Simulation summary

Calculations on SrPbZrVO6 (#216) with TPSS yield a DOS near EF (about ±0.2 eV) of 0.330 states/eV per atom, a spin polarization near the Fermi level of 99.73 % and a maximum atom-resolved spin moment of 0.917 Bohr magnetons.